{"compound": "rubidium calcium tribromide (RbCaBr3)", "space_group": "Pnma", "method": "r2SCAN+rVV10", "elastic shear modulus [GPa]": 10, "modulus of elasticity in tension [GPa]": 26}
{"compound": "GeHf2", "space_group": "P-62m", "method": "DFT (r2SCAN)", "elastic shear modulus [GPa]": 85, "modulus of elasticity in tension [GPa]": 212}